5-layer stack of BN in Ab Ca Ab Ba Ac stacking, site order: bottom to top, uppercase = anion; r2SCAN+rVV10; lattice constant a (taken from the isolated layer and kept fixed): 2.498 Å
TiSi2 [Cmcm]; PBEsol + defect scattering theory (remark: not checked against measurements); ρ0 per at.% excess Si (dilute limit, Ti vacancies): 120 μΩ·cm
Si, Bi at a substitutional site (Bi_Si), net charge +1 e; HSE06 (remark: from a small supercell, whose images affect the defect strongly); distance between Bi and its 4 nearest Si neighbours: 2.61 Å; Bi–Si bond-stretching force constant (4 nearest Si neighbours): 7.7 eV/Å²
Ni5Ge3 [C2/c], r2SCAN structure, axes c < b < a; HSE06; product of bulk resistivity and electron mean free path ρ0λ (constant λ, conductivity averaged over directions): 14.4 ×10⁻¹⁶ Ω m²